Computed values

orthorhombic CuVO4 (Imma)
functional: r²SCAN+U+rVV10
mass density: 4.65 g cm⁻³
E_compound − E_competing phases: 130 meV atom⁻¹

monoclinic Sc5GeTe4 (C2/m)
functional: r²SCAN+rVV10
mass density: 5.50 g cm⁻³
E_compound − E_competing phases: 13 meV atom⁻¹
cohesion energy: 4.82 eV per atom
electronic density of states at the Fermi level N(E_F): 0.49 per eV per atom

tetragonal ScAl2 (I4_1/amd)
functional: r²SCAN
mass density: 3.04 g cm⁻³
E_compound − E_competing phases: 81 meV atom⁻¹
cohesion energy: 4.19 eV per atom
electronic density of states at the Fermi level N(E_F): 0.65 per eV per atom
experiment: ScAl2 (Fd-3m): density 3.017 g/cm³ (X-ray density)

monoclinic Y6N5 (C2/m)
functional: r²SCAN
mass density: 5.61 g cm⁻³
E_compound − E_competing phases: 10 meV atom⁻¹
cohesion energy: 6.20 eV per atom
electronic density of states at the Fermi level N(E_F): 0.19 per eV per atom

anilite (Cu7S4)
functional: r²SCAN
mass density: 5.70 g cm⁻³
E_compound − E_competing phases: 6 meV atom⁻¹
cohesion energy: 3.79 eV per atom
electronic density of states at the Fermi level N(E_F): 0.39 per eV per atom
experiment: density 5.68 g/cm³ (anilite, calculated from X-ray cell)

monoclinic ordered In0.125Al0.875N (Cm)
functional: r²SCAN
mass density: 3.92 g cm⁻³
E_compound − E_competing phases: 46 meV atom⁻¹
cohesion energy: 5.51 eV per atom

monoclinic In6S7 (P2_1/m)
functional: r²SCAN
mass density: 4.98 g cm⁻³
E_compound − E_competing phases: 23 meV atom⁻¹
cohesion energy: 3.40 eV per atom

1T-PdSe2 (P-3m1)
functional: r²SCAN
mass density: 7.13 g cm⁻³
E_compound − E_competing phases: 17 meV atom⁻¹
cohesion energy: 3.36 eV per atom
electronic density of states at the Fermi level N(E_F): 0.39 per eV per atom
experiment: PdSe2 (distorted pyrite-type orthorhombic, Pbca): density 6.77 g/cm³